Computed values

## titanium disilicide (space group Fddd), vacancy-mediated migration of indium, on Si's site, paired with a vacancy of Si, axes a < b < c
r²SCAN results
remark: not checked against measurements; activation energies built on it missed their lab check
migration barrier (within the (001) plane): 0.89 eV
upper bound on the migration barrier (in all three dimensions): 1.11 eV
top of the highest hop in which the guest moves (above the lowest guest-vacancy pair): 0.89 eV

## reaction Ni(Me-amd)* → Ni* + Me-amd* on Al/Ni-terminated NiAl(110) precovered with 12.8 Al per nm², 0.94 nm² cell, Me-amd: N,N'-dimethylacetamidinate
harmonic transition-state theory on rev-vdW-DF2 results
remark: this method missed its lab check on clean surfaces' barriers; the surface itself rearranges
log10 of the forward rate constant in s⁻¹ (200 °C): 11.1
log10 of the forward rate constant in s⁻¹ (300 °C): 11.6
log10 of the forward rate constant in s⁻¹ (400 °C): 12.0
log10 of the backward rate constant in s⁻¹ (300 °C, per site at unit coverages): 9.5

## AlN (space group P63mc), recoiling N atom, wurtzite structure, bonded to 4 Al, 192-atom cell at 0 K, kicked along [-0.79 -0.21 1 -0.34], 40° from pointing at a bonded neighbour, on a line that passes 1.2 Å from the Al atom 1.5 Å ahead, one trajectory after a recoil of 29.7 eV
r²SCAN results
remark: not checked against measurements
energy stored in the relaxed damage: 9.41 eV

## the gas-phase dissociative ionization e⁻ + GeH3 → GeH2 + H⁺ + 2 e⁻
r2SCAN-D4//ωB97X-D3(BJ) results
remark: not checked against measurements
thermochemical threshold energy at 0 K: 16.21 eV

## water-induced splitting of the Si–N linkage of Si(NH<sub>2</sub>)(OH)<sub>2</sub>-N(SiH<sub>3</sub>)<sub>2</sub> (a molecular model of silicon nitride) in aqueous media, 3 further explicit waters, in pure water, associative path
ωB97M-V/SMD//B3LYP-D4 results
remark: this method missed its lab check
electronic energy of the reactant complex relative to the separated reactants: -38.6 kJ/mol
electronic energy of the first transition state relative to the separated reactants (Si-O forms and 2 H transfers): 17.6 kJ/mol
electronic energy of the first intermediate relative to the separated reactants (adduct): -58.9 kJ/mol
electronic energy of the second transition state relative to the separated reactants (H transfer): -0.1 kJ/mol
electronic energy of the second intermediate relative to the separated reactants (adduct): -2.0 kJ/mol
electronic energy of the third transition state relative to the separated reactants (Si-N breaks and H transfer): 3.2 kJ/mol

## the gas-phase dissociation SiMe2(NiPr2) → SiMe(NiPr2) + CH3
r2SCAN-D4//ωB97X-D3(BJ) results
remark: not checked against measurements
bond dissociation energy at 0 K: 2.12 eV

## CH3C(CH)O adsorbed on Ni/Si-terminated NiSi(111)
rev-vdW-DF2 results
shortest bond from adsorbate C to surface Si: 1.95 Å
shortest bond from adsorbate O to surface Si: 1.75 Å
longest C-H bond length within the adsorbate: 1.10 Å
longest C-C bond length within the adsorbate: 1.49 Å
C-O bond length within the adsorbate: 1.32 Å

## the gas-phase reaction V(vinyl)Cl3 → VCl3 + vinyl
ωB97M(2)//PBE0-D3(BJ) results
remark: not checked against measurements
bond dissociation enthalpy at 298 K: 225.7 kJ/mol